First-principles data

orthorhombic Ca$_{3}$Pd$_{2}$Al$_{2}$ (Pbcm, orthorhombic); DFT-r2SCAN; DOS(E$_{F}$) 0.46 per eV per atom
orthorhombic TaIrB (Pmma, orthorhombic); DFT-r2SCAN; volume per atom 12.4 Å³ per atom
orthorhombic BaPd$_{6}$Ag$_{6}$ (Immm, orthorhombic); DFT-r2SCAN; unscreened free-carrier plasma energy ħω_p 4.21 eV; smallest principal value of unscreened ħω_p 3.73 eV; lowest plasmon excitation energy 7.73 eV; Q$_{LSP}$ (−ε′/ε″) at 633 nm 0.38; total solar absorptance of an opaque surface 38 %; T$_{lum}$ (film thickness 10 nm) 34 %
V3P6O20 (C2221); r2SCAN+U; effective density of states in the valence band at 300 K 6.2e+20 per cm³; ΔE to next VB (same spin) 0.00 eV; energy spacing ΔE between the α- and β-spin valence-band tops 1.96 eV
Ti8Sn4ON3 (P-3m1); DFT-r2SCAN; nearest-neighbour bond length d(Ti–N) 2.10 Å; nearest-neighbour bond length d(Ti–O) 2.12 Å; nearest-neighbour bond length d(Ti–Sn) 2.90 Å
orthorhombic Y$_{4}$NiPd$_{3}$ (Pmm2, orthorhombic); DFT-r2SCAN; partial DOS of Y 4d states at E$_{F}$ per eV and Y atom 0.81; partial DOS of Ni 3d states at E$_{F}$ per eV and Ni atom 0.32; partial DOS of Pd 4d states at E$_{F}$ per eV and Pd atom 0.11
monoclinic K$_{3}$Ba$_{2}$NpO$_{6}$ (C2/m, monoclinic); DFT-r2SCAN; electron effective mass at 5° from the normal to the bc plane 6.0 m_e; effective mass of electrons at an angle of 5° to the crystallographic c axis 17 m_e; m$_{e}$* along b 20 m_e
LaAlO3 (P-1); DFT-r2SCAN; mean atoms-in-molecules (AIM) basin volume for La 18.7 Å3; mean atoms-in-molecules (AIM) basin volume for Al 3.5 Å3; mean atoms-in-molecules (AIM) basin volume for O 15.7 Å3